First-principles data

Formula	System	Method	Distance between the magnesium and chlorine atoms [Å]	Distance between the magnesium and iodine atoms [Å]	Bond angle ∠(Cl–Mg–I) [deg]
gaseous MgClI⁺	doublet, cation of: chloroiodomagnesium	ωB97X-D3(BJ)	2.121	2.729	179